When the reaction NbCl5* + SiCl3* → NbCl4* + SiCl4* on Si-terminated NbSi2(10-12) is calculated with rev-vdW-DF2 (remark: this method missed its lab check; the surface itself rearranges; a much lower path may exist; further bonds break past the saddle), the Ea relative to separately adsorbed reactants is 1.33 eV. We ran rev-vdW-DF2 on a 3-atom tin nucleus on the graphene surface (unreacted with the surface) (remark: the same calculation in r2SCAN+rVV10 missed its lab check; the heaped form may be barely stable, or a saddle) and found that its energy of the heaped or upright form less the flat-lying form is 0.10 eV. When the balanced reaction 2 RuH2(PF3)4 + 9 SiH2Cl2 → Ru2Si3 + 6 SiHCl3 + 8 PF3 + 8 H2 (solid Ru2Si3, all other species gaseous) is calculated with ωB97M(2) with measured sublimation enthalpies and rev-vdW-DF2's formation energy of the solid (remark: the same calculation in ωB97M-V missed its lab check), the heat of reaction at 298 K (ΔH) is 1.33 eV. We ran r²SCAN+rVV10 on the reaction Si-OH + HF → Si-F + H2O of one molecule with one Si-OH bond in amorphous SiO2 with one OH group per six Si atoms (Si36O75H6 model) (at a representative 1.61 Å Si–O bond, with the attacked Si coordinated by 4 O, and the leaving O by 1 H and 1 Si at 127° to that bond) (remark: this method missed its lab check on reaction energies; the glass is a bond-switching model) and found that its reaction energy ΔE (from the isolated molecule and bare glass, byproduct released as gas, negative if favorable) is -0.28 eV. When Sc-doped wurtzite GaN with Sc on 29.2% of cation sites (cell and ions relaxed to zero stress, single Ga34Sc14N48 SQS cell) is calculated with r²SCAN+rVV10 (remark: not checked against measurements), the electromechanical coupling factor kt² is 7.9 %. When TiO2 in the rutile structure with Al on 2 of the Ti sites and 1 O site left vacant in 16 formula units ((100) layer lattice-matched by strain to RuO2, lowest in energy of the arrangements tried, space group P1, parent rutile cell axes, single domain under constant strain at 0 K) is calculated with DFT (LDA) (remark: the same calculation in r2SCAN+rVV10 missed its lab check; the rutile cell can't hold a distortion that may lower it; the cell is polar, so this may be a frozen ferroelectric's response; r2SCAN+rVV10 missed a lab check of how strain shifts anatase's soft mode; undoped rutile TiO2 comes out much too soft), the electric-field-induced polarisation at 1 MV/cm along the softer of the two film-normal directions is 6.20 μC/cm2 and the stored energy density at an out-of-plane field of 1 MV/cm in the softer direction is 3.08 J/cm³. We ran LAK on r²SCAN geometries on an In atom (bonded to 5 O at 2.07 to 2.25 Å) in non-crystalline In–Ga–Zn oxide with [In]:[Ga]:[Zn] = 4:1:1 (no defects, quench #1) (remark: such values missed their lab check, which had only other elements; a learned potential made the glass) and found that its quadrupole coupling constant C_Q of ¹¹⁵In is -215 MHz. When 2H-MoSe2:Nb (P63/mmc, 12.5% Mo-site substitution, [Nb] = 2.0×10²¹ cm⁻³) (layered bulk, periodic dopants (q = 0), undoped r2SCAN+rVV10 cell, w/o SOC) is calculated with LAK on r²SCAN+rVV10 geometries (remark: the same calculation in HSE06 missed its lab check), the optical effective mass of the undoped host at the same hole concentration in the rigid-band approximation is 1.05 m_e and the unscreened plasma energy of the undoped host in the rigid-band approximation at the same hole concentration is 1.63 eV. We ran r²SCAN+rVV10 on MoCl5 adsorbed on a full inhibitor layer of trimethoxy(phenyl)silane (bound by SiPh(OMe)3 → SiC9H13O3* + ½ H2; 1.3 per nm²), less one molecule per cell, on clean molybdenum (110) surface (supercell area of 1.54 nm²) (remark: not checked against measurements; a better pose may have been missed; the adsorbed precursor is ionized, so this holds only at about one per cell) and found that its adsorption energy for molecular (undissociated) adsorption, negative if favorable is -1.32 eV. We ran HSE06 on r²SCAN geometries on amorphous Ga2O3 (no defects introduced) (remark: such values missed their lab check; a learned potential made the glass) and found that its mean size of the quadrupole coupling C_Q of ⁷¹Ga (highest of 4 quenched samples) is 17.8 MHz and its scatter (1σ) of the mean size of the quadrupole coupling C_Q of ⁷¹Ga (over 4 quenched samples) is 0.6 MHz. We ran rev-vdW-DF2 on Ta(HBr)(NH)Br3* → Ta(NH)Br3* + HBr* on TaN(10-11) (ε phase, N-term.) (remark: this method missed its lab check) and found that its Ea from the adsorbed reactant is 0.09 eV. When the reaction SnH4(g) → SnH3* + H* (dissociative adsorption) at two top atoms that surface each other across a trough (bare Si and bare Si) on otherwise H-saturated Si(110) (surface supercell of 1.25 nm²) is calculated with r²SCAN+rVV10 (remark: not checked against measurements), the pre-reaction adsorption energy, negative when bound is -0.22 eV and the E(product) − E(separated reactants) is -2.70 eV.